Computed values

At the r2SCAN+rVV10 level, a surface O atom (bonded to Sn, and to Ti of the adsorbate; level with the adsorbate-free surface's top heavy atom) beside the adsorbed product of the step O-H* + TiCl4 → O-TiCl3* + HCl on hydroxylated rutile SnO2(110) with terminal OH groups at 4.7 per nm² and bridging OH groups at 4.7 per nm² (coverage 0.78 per nm²) (remark: the product may have lower forms) shows a bonded O–Sn distance of 2.01 Å and an oxygen–titanium bond distance to the adsorbate of 1.73 Å.